First-principles data

Calculations on Na2AgSbBr6 [R3] with DFT-HSE06 yield a theoretical width of the largest electronic gap close to EF of 2.741 eV and a theoretical energy gap between occupied and unoccupied states of 2.741 eV.
With DFT (LDA), we obtain for the (0001) face of intermetallic Ca4Pt2Pd [R-3m] (7.9 Å thick) a density of states within about 0.2 eV of the Fermi energy of 0.363 states/eV per atom.